| Compound | Symmetry | Theory | Result | lab value |
|---|---|---|---|---|
| orthorhombic ordered Cd0.5Zn0.5Sb | P2_12_12_1 | r2SCAN+rVV10 | ρ_calc 6.63 g cm⁻³; ΔE vs. competing phases 21 meV atom⁻¹; E_coh per atom 2.20 eV/atom | - |
| tetragonal Mo2B | I4/mcm | r²SCAN | ρ_calc 9.24 g cm⁻³; ΔE vs. competing phases 24 meV atom⁻¹; E_coh per atom 6.14 eV/atom; density of states at the Fermi level 0.66 per eV per atom | density = 9.2 g/cm³ (tetragonal, 298 K) |
| Gd2Os | P-3m1 | r2SCAN+rVV10 | ρ_calc 9.93 g cm⁻³; ΔE vs. competing phases 298 meV atom⁻¹; E_coh per atom 5.60 eV/atom; density of states at the Fermi level 0.34 per eV per atom | - |
| cubic HfMoTc2 | Fm-3m | r²SCAN | ρ_calc 12.24 g cm⁻³; ΔE vs. competing phases -12 meV atom⁻¹; E_coh per atom 6.45 eV/atom; density of states at the Fermi level 0.35 per eV per atom | - |
| cubic perovskite BaZrO3 | - | r²SCAN | ρ_calc 6.17 g cm⁻³; ΔE vs. competing phases -52 meV atom⁻¹; E_coh per atom 6.83 eV/atom | density = 6.26 g/cm³ (cubic, theoretical density) |
| cubic Ru2BeGe | Fm-3m | r²SCAN | ρ_calc 9.70 g cm⁻³; ΔE vs. competing phases 45 meV atom⁻¹; E_coh per atom 5.34 eV/atom; density of states at the Fermi level 0.71 per eV per atom | - |
| tetradymite-type Bi2Te2Se | R-3m | r2SCAN+rVV10 | ρ_calc 7.56 g cm⁻³; ΔE vs. competing phases -12 meV atom⁻¹; E_coh per atom 2.91 eV/atom | density = 8.08 g/cm³ (kawazulite, calculated from X-ray cell) |
| rhombohedral CuScO2 | - | r²SCAN | ρ_calc 4.59 g cm⁻³; ΔE vs. competing phases 12 meV atom⁻¹; E_coh per atom 5.99 eV/atom | - |
| wurtzite AlN | P6_3mc | GGA-PBEsol | ρ_calc 3.25 g cm⁻³; ΔE vs. competing phases -1464 meV atom⁻¹ | density = 3.26 g/cm³ (wurtzite, 300 K) |
| ScIn3S6 | I41/amd | r2SCAN+rVV10 | ρ_calc 4.13 g cm⁻³; ΔE vs. competing phases 26 meV atom⁻¹; E_coh per atom 4.17 eV/atom | - |
| tetragonal NbGeAs | P4/nmm | r²SCAN | ρ_calc 7.81 g cm⁻³; ΔE vs. competing phases 21 meV atom⁻¹; E_coh per atom 4.89 eV/atom; density of states at the Fermi level 0.31 per eV per atom | - |
| orthorhombic CaNi2Fe(PO4)3 | Imma | r2SCAN+U | ρ_calc 3.79 g cm⁻³; ΔE vs. competing phases -7 meV atom⁻¹ | - |